| Compound | Space group | Case | Functional | Remark | Result |
|---|---|---|---|---|---|
| monoclinic tantalum tetratelluride (TaTe$_{4}$) | No. 15 | - | r²SCAN | - | a-axis lattice constant 9.355 Å; lattice parameter b 9.370 Å; c-axis lattice parameter 6.926 Å |
| BeZnS2 | Pna21 | (100) surface, 12.4 Å film | LDA | doubtful: it includes the strain energy of another functional's geometry | surface energy σ 0.66 J/m^2 |